RbCuTiTe3 (rubidium copper titanium telluride) (space group C222_1) by r2SCAN meta-GGA => static dielectric constant ε_0 11.3
Ba2Cl2Se (space group P-4m2) by r2SCAN+rVV10 => static dielectric constant ε_0 9.8